1. reaction cyclo[CH2CH2CH2CHCH]* → cyclo[CH2CH2CHCHCH]* + H* on Si-terminated hexagonal MoSi2(10-11): harmonic transition-state theory on RPBE//rev-vdW-DF2 (remark: a much lower path may exist) log10(kf/s⁻¹) at 200 °C -2.2, log10(kf/s⁻¹) at 300 °C 0.6, log10(kf/s⁻¹) at 400 °C 2.6, 300 °C reverse rate constant per site at unit coverages, log10(k/s⁻¹) 8.8, log10 of the reactive sticking coefficient at 300 °C -13.5